Calculated properties

We ran ωB97X-D3(BJ) on gaseous ZrH(vinyl)3 (name: hydridotrivinylzirconium) and found that its Hirshfeld charge on Zr is 0.53 e, its Hirshfeld charge of the lone H atom attached to the central Zr atom is -0.20 e and its Hirshfeld charge on each vinyl ligand is -0.11 e.